Computed values

Q: What does optB88-vdW//rev-vdW-DF2 give for nitrogen adatom layer on the silicon-terminated Mo5Si3(110) surface (supercell area of 1.01 nm²) (remark: not checked against measurements; the surface itself rearranges)?
A: The mean formation energy per adsorbate (14.9 per nm², against N2(g)) is -0.80 eV and the mean formation energy per adsorbate (17.9 per nm², against N2(g)) is -0.69 eV.

Q: What does r2SCAN+rVV10 give for the reaction O-H* + O-Hf(NMe2)3* → (O)2Hf(NMe2)2* + HNMe2 (later ligand exchange; following O-H* + Hf(NMe2)4 → O-Hf(NMe2)3* + HNMe2; the grafted Hf is bonded to one O and two OH of the surface) on hydroxylated hexagonal La2O3(0001) with a surface OH concentration of 10.0 × 10¹⁴ cm⁻² (1.20 nm² supercell) (remark: not checked against measurements)?
A: The reaction energy (to the separated products) is 0.25 eV, the reaction energy (to the adsorbed products, before desorption) is -0.48 eV and the desorption energy of the gaseous product is 0.73 eV.

Task: estimate the GGA-PBEsol result for cubic zinc-blende GaN with 25% of the cations substituted by Mg and 12.5% by Nb (zero stress, one Ga30Mg12Nb6N48 special quasirandom structure (SQS)) (remark: not checked against measurements).
Answer: lattice constant a 4.593 Å

Task: estimate the HSE result for vacant O site near the boundary between non-crystalline Al2O3 and non-crystalline InGaZn4O7 (2.2 Å into the amorphous InGaZn4O7 from interface 1, total charge 0, reaction: the O vacancy + H2 → 2 H on its cations) (remark: one path at one site in one model; not checked against measurements).
Answer: energy of the final state relative to the neutral site alone and H2 in the gas -0.36 eV

Task: estimate the HSE06-D3(BJ)//r2SCAN+rVV10 with a ωB97M-V cluster correction result for the reaction GaCl3(g) → GaCl2* + Cl* (dissociative adsorption) at the two atoms of one dimer (bare Si and bare Si) on otherwise Cl-terminated Si(001)-(2×1) (2.36 nm² supercell) (remark: r2SCAN+rVV10 missed its lab check on barriers; the saddle may be that of another motion).
Answer: activation barrier (from the adsorbed state) 0.48 eV, transition-state energy (relative to the separated reactants) -0.73 eV and reverse barrier 1.79 eV

Q: What does harmonic transition-state theory on RPBE//rev-vdW-DF2 give for the conversion of surface-bound N(CH3)2 and CH3OH into surface-bound HN(CH3)2 and CH3O on Mo(110)?
A: The log10 of the forward rate constant in s⁻¹ (200 °C, per site at unit coverages) is 8.1, the log10 of the forward rate constant in s⁻¹ (300 °C, per site at unit coverages) is 8.8, the log10 of the forward rate constant in s⁻¹ (400 °C, per site at unit coverages) is 9.3 and the log10 of the backward rate constant in s⁻¹ (300 °C, per site at unit coverages) is 2.8.

Q: What does ωB97M(2)//PBE0-D3(BJ) give for the gas-phase reaction Hf(NH2)2(NMe2)2 → Hf(NH2)(NMe2)2 + NH2 (remark: not checked against measurements)?
A: The bond dissociation enthalpy at 298 K is 444.5 kJ/mol.

Task: estimate the optB88-vdW//rev-vdW-DF2 result for γ-TiH (P42/mmc) (remark: not checked against measurements).
Answer: harmonic enthalpy of formation at 298 K (from solid Ti and H2 gas at 1 bar) -0.354 eV/atom

Task: estimate the r2SCAN+rVV10 on rescaled rev-vdW-DF2 geometries result for C substituting for one Si atom at a depth of 1.9 Å in Si-terminated NbSi2(10-12) (carbon relaxes away from the ideal site) (remark: the same calculation in rev-vdW-DF2 missed its lab check on pure metals).
Answer: substitution energy (C taken from gaseous CH4 minus 2 H2, Si returned to solid Si) 3.37 eV and segregation energy (from the like site 4.1 Å deep, negative if this site is favored) -1.19 eV

Q: What does PBEsol on HSE06 geometries give for Ga on Si's site next to interstitial H in alpha-quartz SiO2 (P3221) (charge +1, spin 1/2, about C1 symmetry, nucleus: Si with 4 O at 1.58 to 1.70 Å, 1.7 Å from the atom with the most spin) (remark: HSE06, which gave the structure, may spread the hole too far)?
A: The net spin on the atom (in its Voronoi cell) is -0.009 electrons.

Task: estimate the HSE06 ΔSCF on r2SCAN geometries result for O on N's site next to Si on N's site in β-Si3N4 (P63/m) (charge -2, on the N site with 3 Si at 1.73 to 1.74 Å, atom: O with 2 Si at 1.63 to 1.64 Å, part of the defect) (remark: such values missed their lab check).
Answer: core-level O 1s binding-energy shift (relative to O on N's site at charge +1) -4.49 eV

Q: What does harmonic transition-state theory on rev-vdW-DF2 give for the reaction Ti(N(CH3)2)3(Cp)* → Ti(N(CH3)2)2(Cp)* + N(CH3)2* on N/Ti-terminated TiN(100) (remark: this method missed its lab check on barriers)?
A: The log10 of the forward rate constant in s⁻¹ (200 °C) is -0.7, the log10 of the forward rate constant in s⁻¹ (300 °C) is 1.1, the log10 of the forward rate constant in s⁻¹ (400 °C) is 2.4, the log10 of the backward rate constant in s⁻¹ (300 °C, per site at unit coverages) is -11.1 and the log10 of the reaction probability per collision from the gas (300 °C) is -10.9.

Q: What does r2SCAN+rVV10 with HSE06 band edges give for B on Se's site in γ-InSe (R3m) (on the 3a site with 3 In neighbours at a mean 2.65 Å)?
A: The highest stable charge is 0.00 e and the lowest stable charge is -1 e.

Task: estimate the HSE result for a C-for-N substitution neighboring a N monovacancy in sinoite (Si2N2O) (charge -1, spin 1/2, about C1 symmetry, nucleus: Si with 1 O at 1.66 Å, 1 N at 1.75 Å and 1 C at 1.76 Å, 2.99 Å from the atom with the most spin) (remark: the isotropic part lacks core polarization).
Answer: isotropic ²⁹Si hyperfine coupling a -259 MHz and axial ²⁹Si hyperfine coupling b (A∥ = a + 2b) -17.1 MHz

Task: estimate the ωB97M-V/SMD//B3LYP-D4 with 12 explicit outer waters plus a DLPNO-CCSD(T) correction found without them result for [TiO(H2O)5]²⁺ + NH3 ⇌ [TiO(NH3)(H2O)4]²⁺ + H2O in water (remark: not checked against measurements, and ωB97M-V/SMD's mean absolute error on binding constants is 1.8 log units).
Answer: log10 of the equilibrium constant at 25 °C 6.8

Q: What does HSE give for an adatom of I on free-standing monolayer 2H-WSe2 (remark: such sites, shapes and spins missed their lab check)?
A: The net spin moment (charge +1) is 0.0 μB, the distance from the I atom to its nearest neighbour, Se (charge +1) is 2.54 Å, the height of the I atom above the sheet's outer atomic plane (charge +1) is 2.41 Å, the Bader charge of the I atom (charge +1) is 0.07 e, the net spin moment (charge 0) is 1 μB and the distance from the I atom to its nearest neighbour, Se (charge 0) is 3.01 Å.

Task: estimate the r²SCAN result for an In atom (bonded to 6 O; 3.54 Å from the defect) at an O vacancy holding one H (charge +1; as H on metal; the missing O was bonded to 2 In and 1 Ga; nearest metals In at 2.0 Å, In at 2.2 Å, Ga at 2.9 Å, In at 3.3 Å and In at 3.9 Å) in amorphous indium gallium zinc oxide with an atomic ratio of In:Ga:Zn = 4:1:1 (remark: such values missed their lab check, which had only other elements; a learned potential made the glass; includes a lasting rearrangement of the glass; the sign means little, as η is near 1).
Answer: quadrupole coupling C_Q of ¹¹⁵In 217 MHz and field-gradient asymmetry η 0.92

Q: What does r2SCAN+rVV10 give for a single Mo adatom on W(110) with Pb in a quarter of its top layer (remark: this method missed its lab check on metal adatoms; the added element's arrangement is assumed; one such structure, met by chance)?
A: The adsorption energy from the free atom, once it has entered or rearranged the surface is -7.067 eV.

Task: estimate the scalar-relativistic r2SCAN result for a pair of neutral Co and Ta atoms in vacuum (lowest-energy electronic solution found, interaction potential in units of the bare nucleus–nucleus Coulomb energy) (remark: not checked against measurements).
Answer: screening function (0.7 Å apart) 0.0170, screening function (0.8 Å apart) 0.0107 and screening function (0.9 Å apart) 0.00680

Q: What does HSE06 on r2SCAN geometries give for an H atom (neighbours Zn at 1.60 Å (which has 4 O); nearest O at 2.30 and 2.45 Å) at interstitial H (charge 0; as H on metal; nearest metals Zn at 1.6 Å, Ga at 2.6 Å, Zn at 3.2 Å, Ga at 3.4 Å and In at 3.4 Å) in amorphous indium gallium zinc oxide with an atomic ratio of In:Ga:Zn = 1:2:1 (remark: a learned potential made the glass; the structure isn't a minimum in HSE06; this form is never the stable one in HSE06)?
A: The isotropic ¹H hyperfine coupling is 850 MHz, the principal ¹H hyperfine value (smallest in size) is 846 MHz, the principal ¹H hyperfine value (middle in size) is 851 MHz and the principal ¹H hyperfine value (largest in size) is 853 MHz.

Task: estimate the ωB97M-V//ωB97X-D3(BJ) result for the gas-phase dissociation iPr⁺ → CH3CH + CH3⁺ (parent molecule: isopropyl radical) (remark: not checked against measurements; a ground state's spin is unsure).
Answer: dissociation energy at 0 K 6.72 eV

Q: What does HSE06 on r2SCAN geometries give for an O atom (bonded to 1 Ga and 3 Zn at 1.90 to 2.21 Å) in amorphous indium gallium zinc oxide with an atomic ratio of In:Ga:Zn = 1:3:6 (non-defective cell, melt-quench realization 3) (remark: such values missed their lab check; a learned potential made the glass)?
A: The quadrupole coupling C_Q of ¹⁷O is 4.74 MHz.

Task: estimate the r2SCAN with HSE06 band edges result for interstitial N in tetragonal rutile SnO2 (μ_i = μ_i(pure element) for every species) (remark: a lower state may be missing; not checked against measurements).
Answer: formation energy with Fermi level in mid gap 4.90 eV and most stable charge with Fermi level in mid gap 2 e

Q: What does PBE0-D3(BJ)//ωB97X-D3(BJ) give for the gas-phase dissociative electron attachment e⁻ + VCl3(NHMe) → VCl2(NHMe) + Cl⁻ (remark: not checked against measurements)?
A: The thermochemical threshold energy at 0 K is -0.11 eV.

Q: What does r²SCAN give for W migration by the vacancy mechanism in Nb2N (P-31m) (on Nb's site, paired with a vacancy of Nb) (remark: not checked against measurements; activation energies built on it missed their lab check)?
A: The migration barrier (within the (001) plane) is 3.62 eV, the upper bound on the migration barrier (in all three dimensions) is 3.74 eV and the top of the highest hop in which the guest moves (above the lowest guest-vacancy pair) is 3.62 eV.

Task: estimate the r2SCAN-D4//ωB97X-D3(BJ) result for cleavage of the Sn(GeH3)Cl2–Cl bond in gas-phase Sn(GeH3)Cl3 (remark: not checked against measurements).
Answer: bond dissociation energy at 0 K 3.61 eV

Task: estimate the r2SCAN+rVV10 result for a surface Ga atom (bonded to 3 As, and to Cl of the adsorbate; 0.2 Å below the adsorbate-free surface's top heavy atom) beside reacted SiH2Cl2 (split into ClH2Si (on As) and Cl (on Ga)) on bare GaAs(110) (coverage 0.74 per nm²) (remark: other products may be lower).
Answer: shortest bond length Ga-As 2.43 Å, longest bond length Ga-As 2.55 Å and bond length Ga-Cl (to the adsorbate) 2.19 Å

Q: What does ωB97M-V//ωB97X-D3(BJ) give for gaseous GaMe(OEt) (name: ethoxo(methyl)gallium) (remark: not checked against measurements)?
A: The vertical ionization energy is 7.55 eV, the adiabatic ionization energy is 6.40 eV, the vertical electron affinity is 1.03 eV, the adiabatic electron affinity is 1.50 eV and the anion vertical detachment energy is 1.77 eV.

Task: estimate the B2GP-PLYP-D3(BJ)//ωB97X-D3(BJ) result for the gas-phase dissociative ionization e⁻ + GeMe2(iPr) → GeMe2⁺ + iPr + 2 e⁻ (remark: not checked against measurements).
Answer: thermochemical threshold energy at 0 K 9.60 eV

Task: estimate the rev-vdW-DF2 result for the reaction Al(N(CH3)2)3* + Ni(tmeda)Cl2* → Al(N(CH3)2)3Cl* + Ni(tmeda)Cl* on Al/Ni-terminated NiAl(110) (tmeda: tetramethylethylenediamine) (remark: this method puts whole depositions too far uphill).
Answer: reaction energy (each species adsorbed separately) -0.85 eV

Q: What does r²SCAN give for am-Ni60Nb40 (spin-unpolarized) (remark: a learned potential made the glass)?
A: The mean Bader charge of Nb is 0.94 e and the mean Bader charge of Ni is -0.62 e.

Task: estimate the ωB97M-V//ωB97X-D3(BJ) result for the gas-phase electron-impact dissociative ionization MgH(NH2) + e⁻ → NH2⁺ + MgH + 2e⁻ (remark: not checked against measurements).
Answer: thermochemical threshold energy at 0 K 14.79 eV